DFT results

| compound | case | method | remark | reverse barrier height, E_b,rev, from products at infinite separation on the surface [eV] |
|---|---|---|---|---|
| bond-breaking step MoO2I2* → MoO2I* + I* on carbon-precovered molybdenum (110), 8.9 C nm⁻² | periodic surface cell of 1.12 square nanometres | RPBE//rev-vdW-DF2 | the surface itself rearranges; the layer rearranges into a higher form than its reference, and a lower one may exist; the layer has a lower arrangement that the search missed; may include a further rebuilding of the surface | 0.28 |